| Crystal | Space group | System | Functional | Result |
|---|---|---|---|---|
| La3RhZn2 | P4/mmm | - | hybrid DFT (HSE06) | DOS near EF (about ±0.4 eV) 0.709 states/eV per atom; highest Gamma-point phonon wavenumber of the calculated cell 131.2 cm^-1 |
| P₄Ru₆Ti | No. 187 | - | DFT (r2SCAN) | DOS near EF (about ±0.4 eV) 0.400 states/eV per atom |
| N₂VW | No. 189 | - | HSEsol | DOS near EF (about ±0.4 eV) 0.386 states/eV per atom |
| As₂La₆P₃Sb | No. 12 | - | DFT (PBEsol) | DOS near EF (about ±0.4 eV) 0.214 states/eV per atom; VRH shear modulus G 41.11 GPa; VRH Young's modulus 103.4 GPa; highest Gamma-point phonon wavenumber of the calculated cell 236.8 cm^-1; ν_VRH 0.258; longitudinal sound velocity vl (polycrystalline) 4.645 km/s |
| Co₂GaNb | No. 139 | - | DFT (LDA) | DOS near EF (about ±0.4 eV) 0.724 states/eV per atom; spin polarization near the Fermi level -5.29 %; largest atomic spin magnetic moment 0.889 μB |
| CuGa₃In₂O₆ | No. 12 | (001) biaxial strain, ε∥ = +3%, ε⊥ = 0 | hybrid DFT (HSE06) | DOS near EF (about ±0.4 eV) 0.152 states/eV per atom; strain energy 20.95 meV per atom; mean in-plane stress (negative in compression) 8.367 GPa |
| Au₃BiSbSn | No. 63 | - | r²SCAN+SOC | DOS near EF (about ±0.4 eV) 0.443 states/eV per atom |
| Mn₂NiPt₉ | No. 164 | (0001) biaxial strain, ε∥ = +2.4%, ε⊥ = 0 | AM05 | DOS near EF (about ±0.4 eV) 1.144 states/eV per atom; spin polarization near the Fermi level -2.65 %; largest atomic spin magnetic moment 3.737 μB |
| Ca₆Cd₃Ga₂Mg | No. 107 | - | r²SCAN-L | DOS near EF (about ±0.4 eV) 0.609 states/eV per atom |
| hexagonal B₂Ti | - | - | AM05 | DOS near EF (about ±0.4 eV) 0.138 states/eV per atom |
| AgGe₃Sr | No. 42 | - | WC | DOS near EF (about ±0.4 eV) 0.285 states/eV per atom |
| Sr2IrCd | Cm | - | DFT (r2SCAN) | DOS near EF (about ±0.4 eV) 0.591 states/eV per atom; highest Gamma-point phonon wavenumber of the calculated cell 178.3 cm^-1 |
| AgCa₃In₂ | No. 123 | - | DFT (r2SCAN) | DOS near EF (about ±0.4 eV) 0.501 states/eV per atom |
| Ba₂BiHgSb | No. 11 | - | BLYP | DOS near EF (about ±0.4 eV) 0.298 states/eV per atom |
| Al₆Co₄NbTa | No. 139 | +1% (100) biaxial strain | hybrid DFT (HSE06) | DOS near EF (about ±0.4 eV) 0.317 states/eV per atom; strain energy 2.461 meV per atom; mean in-plane stress (negative in compression) 3.068 GPa |
| W3VSi2C6 | P3m1 | at 5 GPa | hybrid DFT (HSE06) | DOS near EF (about ±0.4 eV) 0.346 states/eV per atom |